First-principles data

Formula; Space group; Case; measured; Functional; Result
La2MnScO6; P2_1/c, monoclinic; -; -; GGA-PBE; theoretical E_g 0.7 eV
Co4O3(PO4)2; P-1, triclinic; -; -; r2SCAN+U; E_form -1.7 eV/atom
MnP4; C2/c; -; MnP4 (monoclinic 8-layer (8L), C2/c): band gap 0.28 eV (single crystal, thermal gap, twice the resistivity activation energy, resistivity vs temperature); r2SCAN+rVV10; theoretical E_g 0.0 eV
Y3Pt7Be2; R-3m, rhombohedral; -; -; GGA-PBE; net spin moment 0.0 μB/atom
KAcTc2O6; P4/mmm; -; -; r2SCAN+rVV10; theoretical E_g 1.4 eV
ZrIn3; I4/mmm, tetragonal; -; -; GGA-PBE; "crystal density 7.91 g/cm3; signed distance to the hull of all other phases (positive above) -3 meV atom⁻¹; E_coh 3.51 eV/atom; total density of states (TDOS) at E_F 0.36 per eV per atom"
Bi3Ni2TaO9; P-3m1, trigonal; -; -; r2SCAN+U; atomic volume 13 Å³/atom
ScCrF6; R32, rhombohedral; -; -; r2SCAN+U; "highest magnetic moment on any atom 2.40 μ_B; saturation magnetisation μ_0M_s 0.00 T; energy by which FM order is favored over the best competing order -7 meV per magnetic atom"
LiLaMo2O8; I-4, tetragonal; -; -; r2SCAN meta-GGA; atomic volume 13 Å³/atom
Li2Zn(CO3)2; R-3, rhombohedral; -; -; r2SCAN+rVV10; E_form -1.8 eV/atom
KNbS2; P6_3/mmc, hexagonal; -; -; GGA-PBE; "crystal density 3.99 g/cm3; signed distance to the hull of all other phases (positive above) 9 meV atom⁻¹; E_coh 4.70 eV/atom"
PaCCl; P2_13, cubic; -; -; r2SCAN+rVV10; atomic volume 20 Å³/atom
Cs2O (dicesium oxide); Pa-3, cubic; -; Cs2O (R-3m): density 4.65 g/cm³, cohesive energy 723 kJ/mol (atomization energy of the solid, per formula unit); GGA-PBE; "crystal density 4.74 g/cm3; signed distance to the hull of all other phases (positive above) 93 meV atom⁻¹; E_coh 2.40 eV/atom"
KIr2B2; I4/mmm, tetragonal; -; -; r2SCAN meta-GGA; "crystal density 8.12 g/cm3; E_coh 5.83 eV/atom; total density of states (TDOS) at E_F 0.24 per eV per atom"
SmRhBi; Pnma; -; -; r2SCAN meta-GGA; E_form -0.8 eV/atom
famatinite InGa3As4; -; -; In0.25Ga0.75As (alloy, F-43m): band gap 1.18 eV (film, strained on GaAs, optical measurement); HSE06 hybrid DFT; theoretical E_g 1.0 eV
FeThI5Cl; P1; -; -; r2SCAN+U; "crystal density 4.57 g/cm3; signed distance to the hull of all other phases (positive above) 71 meV atom⁻¹"
MgMn2Cl6; C2/m; double counting: following, kelvin: 600; -; PBEsol+DMFT at 600 K, paramagnetic; "maximum persistent local moment μ_loc (one Cartesian component, paramagnetic DMFT) 4.9 μ_B; maximum DMFT instantaneous local moment √⟨m_z²⟩ 4.87 μ_B"
RbIn2SbO6; C2/m, monoclinic; -; -; HSE06 hybrid DFT; theoretical minimum vertical gap between the valence and conduction bands 4.11 eV
Na3Mg2MnSe6; C2/m, monoclinic; -; -; r2SCAN meta-GGA; Se p-orbital weight at the Fermi level E_F 96 %
GeH3Cl; Cmc21; -; -; r2SCAN+rVV10; crystal lattice energy 44.6 kJ/mol
LiPt2Be; P4/mmm, tetragonal; -; -; r2SCAN meta-GGA; net spin moment 0.0 μB/atom
KCuSb2TeSe3; Cmcm, orthorhombic; -; -; r2SCAN+rVV10; atomic volume 27 Å³/atom
CaH(BH4); C2/m, monoclinic; -; -; GGA-PBEsol; crystal density 1.59 g/cm3